HSE06 predicts that K on Al's site in wurtzite AlN (P63mc) (net spin 1 μB at charge -1 and 0 μB at charge -2) (remark: such values missed their lab check) has a full width at half maximum of the emission band at 0 K for electron capture at charge -1 of 0.53 eV.
HSE06 predicts that a Sn atom occupying a La lattice site in A-type lanthanum oxide (N↑ − N↓ equivalent to 1 μB at q = -2 and 0 μB at q = -3) (remark: one charge is never the lowest (negative U); the same atoms are lower as another defect; the host also self-traps holes; such values missed their lab check) has a PL FWHM (0 K, hole capture, initial charge -3) of 0.40 eV.
HISS predicts that Ti on Si's site next to a vacancy of N in beta-Si3N4 (P63/m) (on the N site with 3 Si neighbours at a mean 1.73 Å, net spin 0 μB at charge +3 and 1 μB at charge +2, in a metastable form at charge +3) (remark: one charge is never the lowest (negative U); such values missed their lab check) has a full width at half maximum of the emission band at 0 K for electron capture at charge +3 of 0.43 eV.
HISS predicts that a Mg atom occupying a Si lattice site next to a C self-interstitial in 4H-silicon carbide (Si k-site, spin moment 0 μB at q = +2, 1 μB at q = +1, not the ground-state structure at q = +2 but a metastable one) (remark: it has rearranged away from the named sites; the same atoms are lower as another defect; such values missed their lab check) has a full width at half maximum of the emission band at 0 K for electron capture at charge +2 of 0.48 eV.
HISS gives substitutional Ge next to substitutional Te in silicon-I (N↑ − N↓ equivalent to 1 μB at q = +1 and 0 μB at q = 0) (remark: depends on the cell's size; such values missed their lab check) a full width at half maximum of the emission band at 0 K for electron capture at charge +1 of 0.04 eV and a PL FWHM (0 K, hole capture, initial charge 0) of 0.05 eV.
HSE06 gives S on O's site next to a vacancy of O in β-Ga2O3 (C2/m) (on the O site with 3 Ga neighbours at a mean 1.91 Å and the O site with 4 Ga neighbours at a mean 2.01 Å, net spin 0 μB at charge +2 and 1 μB at charge +1, in a metastable form at charge +1) (remark: one charge is never the lowest (negative U); the host also self-traps holes; such values missed their lab check) a PL FWHM (0 K, hole capture, initial charge +1) of 0.54 eV.
HSE06 predicts that a C atom occupying an O lattice site in ordered Hf0.5Zr0.5O2 (Pc) (on the O sublattice with 2 Hf and 2 Zr neighbours, average bond length 2.19 Å, total magnetization 0 μB for q = +2 and 1 μB for q = +1, in a metastable structure at q = +2) (remark: one charge is never the lowest (negative U); the host also self-traps holes; such values missed their lab check) has a PL FWHM (0 K, hole capture, initial charge +1) of 0.54 eV.
DD-r²SCAN gives a vacancy of C next to a vacancy of C in C (Fd-3m) (net spin 1 μB at charge +1 and 2 μB at charge 0) (remark: the spin is unsure; such values missed their lab check) a full width at half maximum of the emission band at 0 K for electron capture at charge +1 of 0.23 eV and a PL FWHM (0 K, hole capture, initial charge 0) of 0.20 eV.
HSE06 predicts that a W atom occupying a Hf lattice site next to an O vacancy defect in monoclinic hafnium oxide (P21/c) (O site with Hf coordination number 3 and average bond distance 2.08 Å, supercell moment 3 μB for charge -1, 2 μB for charge -2) (remark: the spin is unsure; the host also self-traps holes; such values missed their lab check) has a PL FWHM (0 K, hole capture, initial charge -2) of 0.48 eV.
HISS gives Li on Ga's site next to Mg on Ga's site in wurtzite GaN (P63mc) (net spin 1 μB at charge -2 and 0 μB at charge -3) (remark: the pair isn't bound at some charges; such values missed their lab check) a full width at half maximum of the emission band at 0 K for electron capture at charge -2 of 0.50 eV and a PL FWHM (0 K, hole capture, initial charge -3) of 0.47 eV.